Task: estimate the hybrid DFT (HSE06) result for stannite-type Cu2HgSnSe4 (+2.4% biaxial strain in the (001) plane, other dimensions held).
Answer: calculated smallest direct gap 0.201 eV
As measured, unstrained Cu2HgSnSe4 (stannite, I-42m) has a band gap of 0.17 eV (300 K, direct).

Task: estimate the rigid-ion Morse (force field) result for hematite (ferric oxide) (+3.38% shear strain between [11-20] and [0001]).
Answer: energy relative to the unstrained cell 4.114 meV/atom and shear stress 4.104 GPa

Task: estimate the MACE-MPA-0 (machine-learned potential) result for Zr3IrNi3Si5 in R3m.
Answer: formation energy -0.5 eV per atom

Task: estimate the DFT (r2SCAN) result for BeHgSnSe4 in I-4.
Answer: hole mass (harmonic mean over directions) 0.269 m_e, shear modulus (Hill average) 19.70 GPa, Young's modulus (Hill average) 50.70 GPa, elastic constant C11 56.23 GPa and elastic constant C12 25.84 GPa

Q: What does hybrid DFT (HSE06) give for W2Mn3Au in P63/mmc (remark: doubtful)?
A: The volume is 15 Å³ per atom.

Q: What does G0W0+BSE give for Xe in Im-3m (at 0.5 GPa)?
A: The median energy of the optical transitions is 10.88 eV.

Task: estimate the GLLB-SC result for SrPb2Te3 in P-3m1.
Answer: mean electron effective mass 0.21 electron masses

Task: estimate the HSE06+BSE result for Pb2Ti3O8 in C2/m.
Answer: refractive index at 589 nm with excitons 2.551

Task: estimate the rSCAN result for W4IrRhAl6 in P-3m1.
Answer: calculated band gap 0.0 eV

Q: What does TPSS give for niobium monotelluride (NbTe) in P63/mmc (+2% biaxial strain in the (11-20) plane, other dimensions held)?
A: The density of states within about 0.2 eV of the Fermi level is 0.527 states/eV per atom and the mean Fermi velocity is 3.639 10⁵ m/s.

Q: What does DFT (PBEsol) give for AgSeO2F in P21/m (on the lattice of NaSeO2F)?
A: The calculated smallest direct gap is 2.058 eV.

Task: estimate the HISS result for C4O2S4 in P21/c (at 1.5 GPa).
Answer: mean electron effective mass 1.99 electron masses